Simulation summary

With LDA, we obtain for ordered GeS$_{0.5}$Te$_{0.5}$ [No. 8] (+1.5% biaxial (100) strain at constant perpendicular cell length) an E$_{strained}$ − E$_{unstrained}$ of 4.192 meV atom⁻¹ and a mean in-plane stress (negative in compression) of 2.018 GPa.
With GFN1-xTB (tight binding), we obtain for ordered Ge$_{0.5}$Si$_{0.5}$C [No. 187] (+1% strain along the [11-20] axis, no transverse cell relaxation) an E$_{strained}$ − E$_{unstrained}$ of 2.132 meV atom⁻¹ and a uniaxial stress σ (positive in tension) of 3.721 GPa.